DFT results

formula, symmetry, theory, result
Bi2In2NiAg, "F222, orthorhombic", r²SCAN, crystallographic density Dx 9.956 g/cm^3; average nearest-neighbour interatomic distance 2.916 Å; unit-cell parameter a 5.692 Å; b lattice parameter 9.732 Å; cell parameter along the c axis 9.807 Å; mean Ni-site bond distance (CN = 10) 2.930 Å
RuMoWTa, "F-43m, cubic", LDA, E_f -0.08 eV atom⁻¹